Simulation summary

DFT (PBEsol) predicts that Pt4Sc5Mg (No. 123) has a B0 of 93 GPa.

hybrid DFT (HSE06) gives a neutral Sc-on-Se antisite in Sc5Se4S (I4/m) (30-atom cell, from the pure elements) (remark: doubtful: it includes the strain energy of another functional's geometry) a defect formation energy of 6.45 eV.

DFT (r2SCAN) predicts that a tin atom occupying a gallium lattice site in Ga6Ge5 (No. 167) (1 out of 36) (remark: doubtful) has an energy of substitution of 0.90 eV.

MACE-MPA-0 (machine-learned potential) gives a silver atom occupying a zinc lattice site (site 4 of 6) in Zn3MgS2Se2 (No. 156) (1 out of 18) an energy of substitution of 1.82 eV.

hybrid DFT (HSE06) predicts that a thin (100)-oriented layer of Pd2SrP4 (slab thickness of about 10 Å, indexed in the ordered cell, P atoms nearest the surface replaced with As) has a work function of 4.24 eV.

DFT (PBEsol) predicts that AlIn5As4Sb2 (No. 6) has a formation enthalpy of -0.16 eV per atom.

DFT (r2SCAN) gives GaNiSc (No. 74) a density of states N(E) averaged over approximately EF ± 0.4 eV of 0.633 states/eV per atom.

hybrid DFT (HSE06) predicts that a lithium atom occupying a palladium lattice site (site 2 of 3) in Sn2Pd3Mg2 (No. 160) (1 out of 12) (remark: doubtful: it includes the strain energy of another functional's geometry) has an energy of substitution of 1.26 eV.

DFT (PBEsol) predicts that a (100)-oriented surface of Fe5B2 (No. 65) (slab thickness = 4.3 Å) has a net spin moment of 1.56 Bohr magnetons per atom.

DFT (PBEsol) predicts that an antimony atom occupying a selenium lattice site in Al2CuSe4 (No. 111) (1 out of 16) has a density of states N(E) averaged over approximately EF ± 0.4 eV of 0.448 states/eV per atom.

DFT (PBEsol) predicts that In2Cs2As2O (No. 12) has a formation enthalpy of -0.77 eV per atom.

TM predicts that an aluminum atom occupying a germanium lattice site (site 1 of 3) in IrPt3Sc2Ge4 (No. 21) (1 out of 12) (remark: doubtful: it includes the strain energy of another functional's geometry) has an energy of substitution of -0.72 eV.

DFT (PBEsol) predicts that a (11-20)-oriented surface of CuRu3Ta2Ti2 (No. 160) (slab thickness = 10.9 Å) has a work function of 4.52 eV.

DFT (PBEsol) gives Sn2GeTe4 (No. 12) a volume of 30.1 Å³ per atom.

hybrid DFT (HSE06) gives the (010) surface of Sc3GaAlN5 (Imm2) (6.6 Å film) an electron affinity χ of 2.56 eV.

HISS gives a (100)-oriented surface of Co2Sc2Si (No. 71) (slab thickness = 7.5 Å) a density of states N(E) averaged over approximately EF ± 0.2 eV of 0.477 states/eV per atom.

GW (G₀W₀@r²SCAN) predicts that a neutral vacant tellurium site (site 2 of 2) in Ga8Te2Se3S3 (No. 1) (32-atom simulation cell) has a calculated maximum gap around the Fermi energy of 0.898 eV and a calculated energy gap between occupied and unoccupied states of 0.898 eV.

DFT (r2SCAN) gives a (11-20)-oriented surface of InB2P2As (No. 156) (slab thickness = 3.5 Å) an E_vac − E_VBM of 5.69 eV.

DFT (r2SCAN) predicts that a tungsten atom occupying a tantalum lattice site (next to 2 Ag, 7 Al, 3 Cu and 4 Ta) in Al2CuAgTa2 (No. 6) (1 out of 12) has a cell length a of 5.030 angstrom, a lattice constant b of 8.201 angstrom, a lattice parameter c of 5.092 angstrom, an average bond length at the dopant site (16 nearest neighbors) of 2.982 angstrom and a change in cell volume per atom of -0.550 %.

HSE03 predicts that In7N3P3As (No. 8) has a density of states N(E) averaged over approximately EF ± 0.4 eV of 0.029 states/eV per atom.

DFT (LDA) predicts that an aluminum atom occupying an indium lattice site in GaInSb2 (No. 122) (1 out of 8) (remark: doubtful: it includes the strain energy of another functional's geometry) has an energy of substitution of -0.07 eV.

DFT (PBEsol) gives the (110) surface of WPt3Cu2 (P4/mmm) (7.8 Å film) a density of states N(E) averaged over approximately EF ± 0.2 eV of 0.708 states/eV per atom.

PET-OMat-S (machine-learned potential) gives Mg7NaC12 (No. 1) (pair in the middle configuration) a pair interaction energy (negative = attractive) of 0.523 eV.

hybrid DFT (HSE06) gives a (10-10)-oriented surface of Mn2TiO6 (No. 162) (slab thickness = 16.5 Å) (remark: not the ground state) a largest local magnetic moment (spin contribution) of 2.701 μ_B.